DFT-LDA predicts that orthorhombic Fe8 Ge3 Si1 Zr2 [Amm2, orthorhombic] (spins ferromagnetic) has a magnetic moment per atom of 0.74 μB/atom. GAM predicts that tetragonal Co1 Pb1 S2 [P4/nmm, tetragonal] (spins ferromagnetic) (remark: doubtful) has a magnetic moment per atom of 0.17 μB/atom. DFT (PBEsol) predicts that trigonal C4 Cr1 Si1 Ti2 [P3m1, trigonal] (on the lattice of WTi2SiC4) has a magnetic moment per atom of 0.25 μB/atom. OFR2 predicts that tetragonal Al1 Co1 Ni5 [I4mm, tetragonal] has a magnetic moment per atom of 0.57 μB/atom.